Compound	Symmetry	System	Functional	Distance from the Sb atom to its nearest neighbour, Cd (charge 0) [Å]	Displacement of the Sb atom from the lattice site (charge 0) [Å]
zinc-blende CdS	F-43m	Sb on S's site	HSE06 hybrid DFT	2.71	0.02